Calculated properties

Q: What does HSE06 give for wurtzite MgTe (#186)?
A: The theoretical minimum vertical band gap is 3.278 eV.
When it is measured, the band gap is 3.49 eV (β, wurtzite, direct).

Task: estimate the RPBE+D3 result for rhombohedral InGaSeTe (#160) (+1.2% biaxial strain in the (0001) plane).
Answer: strain energy per atom 1.903 meV atom⁻¹ and mean in-plane stress σ∥ (positive = tensile) 0.879 GPa